Computed values

ZrTiCSe (R3m), Te substituting for Se, 1 in 7 by GGA-PBEsol -> substitution energy 1.61 eV
alpha-Ta2C, substitutional vanadium impurity at the Ta site, on 1 of 18 sublattice sites by PET-OMAD-S (machine-learned potential) -> substitution energy 0.38 eV
Ga1 In1 O3 (No. 1), substitutional Hg impurity at the Ga site (4-fold site), on 1 of 6 sublattice sites by GGA-PBEsol (remark: doubtful: it includes the strain energy of another functional's geometry) -> substitution energy 5.19 eV
MoWS4 (P-6m2), As substituting for S (next to 3 W), 1 in 16 by LDA (remark: doubtful: it includes the strain energy of another functional's geometry) -> substitution energy 2.22 eV
Ge1 Na2 O4 Zn1 (No. 12), substitutional In impurity at the Zn site, on 1 of 4 sublattice sites by GGA-PBEsol (remark: doubtful: it includes the strain energy of another functional's geometry) -> substitution energy 1.28 eV
Br1 Hf2 I1 N2, substitutional Se impurity at the Br site in a sheet, on 1 of 4 sublattice sites by GGA-PBE -> substitution energy 1.89 eV
Al1 Cu1 Ge2 P4 (No. 82), substitutional Zn impurity at the Al site, on 1 of 4 sublattice sites by LDA (remark: doubtful: it includes the strain energy of another functional's geometry) -> substitution energy 0.96 eV
Pd1 Ru1 Si4 (No. 166), substitutional In impurity at the Si site (10-fold site), on 1 of 16 sublattice sites by LDA (remark: doubtful: it includes the strain energy of another functional's geometry) -> substitution energy 1.06 eV
Al2 B1 Ga1 N1 P3 (No. 38), substitutional C impurity at the N site, on 1 of 4 sublattice sites by GGA-PBE (remark: doubtful: it includes the strain energy of another functional's geometry) -> substitution energy 2.27 eV
C3 Hf2 Ti1 (No. 139), substitutional B impurity at the C site (next to 5 Hf and 1 Ti), on 1 of 15 sublattice sites by GGA-PBEsol -> substitution energy 1.21 eV
Nb1 Si2 (No. 151), substitutional vanadium impurity at the Nb site, on 1 of 9 sublattice sites by PET-OMat-S (machine-learned potential) -> substitution energy 0.39 eV
ordered Sn0.25Si0.75C (No. 156), substitutional Sc impurity at the Sn site, biaxially strained by +1.5% in the ordered crystal's own (0001) plane, 1 out of 4 by PET-OMat-S+D3(BJ) (machine-learned potential) -> substitution energy -0.80 eV
C3 Nb2 Ta2 (No. 160), substitutional Mo impurity at the Nb site (3-fold site), on 1 of 8 sublattice sites by r²SCAN+rVV10 -> substitution energy 0.91 eV
Ga2 N3 Sc1 (No. 186), substitutional As impurity at the N site (next to 3 Ga and 1 Sc), on 1 of 24 sublattice sites by SevenNet-l3i5 (machine-learned potential) -> substitution energy 1.90 eV
Cd3 S2 Se1 (No. 156), substitutional As impurity at the S site (site 2 of 2), on 1 of 8 sublattice sites by MACE-MPA-0 (machine-learned potential) -> substitution energy 1.35 eV
GaSc2Al3N6 (Amm2), Si substituting for N (site 4 of 6), 1 in 12 by GGA-PBEsol (remark: doubtful) -> substitution energy 7.33 eV
Ge4 Se1 Sn1 Te4 (No. 8), substitutional P impurity at the Te site (site 4 of 4), on 1 of 12 sublattice sites by BLYP (remark: doubtful: it includes the strain energy of another functional's geometry) -> substitution energy 1.17 eV
CuO (P42/mmc), Cl substituting for O, 1 in 16 by SevenNet-l3i5 (machine-learned potential) -> substitution energy 1.24 eV
Al7 As5 P2 (No. 160), substitutional Sn impurity at the As site (site 4 of 5), on 1 of 15 sublattice sites by GGA-PBEsol (remark: doubtful: it includes the strain energy of another functional's geometry) -> substitution energy 2.41 eV
sulvanite-type Cu3NbSe4, substitutional Te impurity at the Se site, on 1 of 16 sublattice sites by PET-OMat-S (machine-learned potential) -> substitution energy 0.44 eV
ordered Sn0.2Si0.8C (No. 156), substitutional Ge impurity at the Si site (site 4 of 4), on 1 of 16 sublattice sites by PBEsol+D3(BJ) (remark: doubtful: it includes the strain energy of another functional's geometry) -> substitution energy 1.20 eV
FeCu4Al5 (P4/mmm), Ni substituting for Fe, 1 in 4 by GGA-PBEsol -> substitution energy -0.31 eV
Si2 Ta1 Ti1 (No. 71), substitutional Hf impurity at the Ti site, on 1 of 8 sublattice sites by MACE-MPA-0 (machine-learned potential) -> substitution energy 0.31 eV
MoC (P63/mmc), Sb substituting for Mo, 1 in 18 by optB86b-vdW (remark: doubtful: it includes the strain energy of another functional's geometry) -> substitution energy 5.10 eV
Al1 Ga5 N3 P3 (No. 156), substitutional O impurity at the N site (next to 3 Al and 1 Ga), on 1 of 9 sublattice sites by r²SCAN -> substitution energy -1.67 eV
Al1 Ga1 In4 P6 (No. 6), substitutional As impurity at the P site (next to 2 Ga and 2 In), on 1 of 12 sublattice sites by PW91 (remark: doubtful: it includes the strain energy of another functional's geometry) -> substitution energy 0.00 eV
Cd5 S2 Se1 Te2 (No. 8), substitutional As impurity at the Te site (site 2 of 2), on 1 of 6 sublattice sites by r²SCAN+rVV10 (remark: doubtful: it includes the strain energy of another functional's geometry) -> substitution energy 1.30 eV
ordered In0.5Ga0.5N (No. 122), substitutional Pb impurity at the Ga site, on 1 of 8 sublattice sites by PET-OMat-S (machine-learned potential) -> substitution energy 3.06 eV
Mo1 S4 Sn1 (No. 187), substitutional Ta impurity at the Mo site, on 1 of 4 sublattice sites by PET-OMAD-S+D3(BJ) (machine-learned potential) -> substitution energy -1.09 eV
GaAlSbBi (P3m1), Pb substituting for Ga, under +0.75% of biaxial strain in the (0001) plane (on the ordered crystal's own axes), 1 in 9 by PBE+D3 (remark: doubtful: it includes the strain energy of another functional's geometry) -> substitution energy 0.65 eV
C1 Si3 (No. 160), substitutional B impurity at the Si site (next to 1 C), on 1 of 21 sublattice sites by LDA (remark: doubtful: it includes the strain energy of another functional's geometry) -> substitution energy -1.01 eV
perovskite KMgF3 (No. 221), substitutional Rb impurity at the K site, on 1 of 7 sublattice sites by GGA-PBE -> substitution energy 0.23 eV